Formula  Case  Functional  Remark  Quadrupole coupling C_Q of ⁷¹Ga [MHz]
a-InGaZnO4 (cooling rate 3 K/ps)  Ga atom (bonded to 5 O; 3.54 Å from the defect) at an O vacancy holding one H (charge -1; as H on metal; the missing O was bonded to 1 Ga and 3 Zn; nearest metals Zn at 2.0 Å, Ga at 2.0 Å, In at 2.1 Å, Zn at 2.8 Å and Ga at 2.9 Å)  LAK on r²SCAN geometries  such values missed their lab check; a learned potential made the glass; metals trap two of the electrons, and in HSE06 such forms are almost never as stable as charge +1  -11.1
amorphous multicomponent oxide with In, Ga and Zn cations in a mole ratio of 2:2:1  Ga atom (bonded to 4 O at 1.81 to 1.88 Å), defect-free, quenched sample 5  HSE06 on r²SCAN geometries  such values missed their lab check; a learned potential made the glass  -16.9
amorphous Ga-Zn oxide (Ga:Zn = 5:1)  Ga atom (bonded to 4 O at 1.82 to 1.89 Å), defect-free, quenched sample 1  LAK on r²SCAN geometries  such values missed their lab check; a learned potential made the glass  -16.6
amorphous multicomponent oxide with In, Ga and Zn cations in a mole ratio of 1:3:2  Ga atom (bonded to 4 O; 3.62 Å from the defect) at interstitial H (charge +1; as a hydroxyl; nearest metals Ga at 2.3 Å, Zn at 2.7 Å, In at 2.7 Å, Ga at 2.9 Å and In at 2.9 Å)  LAK on r²SCAN geometries  such values missed their lab check; a learned potential made the glass; the sign means little, as η is near 1  14.3